{"compound": "Be4CuZn", "space_group": "#216", "system": "neutral Cu monovacancy, 48-atom supercell, elemental reference states", "method": "PBE+D3", "remark": "doubtful: it includes the strain energy of another functional's geometry", "formation energy E_f [eV]": 1.8}
{"compound": "(001) fcc Al surface", "system": "10.0 Å slab", "method": "r2SCAN meta-GGA", "γ_surf [J m⁻²]": 1.1, "measured": "Al (Fm-3m): mean surface energy 1.14 J/m² (in ultra high vacuum or helium)"}